First-principles data

Q: What does r2SCAN+rVV10 give for the (210) surface plane of cubic Nb1 Ta3 (Fm-3m, No. 225)?
A: The surface energy is 2.95 J/m2.

Task: estimate the r²SCAN result for the (10-12) surface plane of trigonal Cu1 Na1 Te2 Zn1 (P3m1, No. 156) (remark: may be polar).
Answer: surface energy 0.29 J/m2

Q: What does r²SCAN give for hexagonal Ge1 Pt2 Sn1 (P-6m2, No. 187)?
A: The volume is 18.8 Å³/atom.

Q: What does r²SCAN give for triclinic Hf1 O12 Pb2 Sc4 (P1, No. 1)?
A: The magnetic moment is 0.00 μB/atom.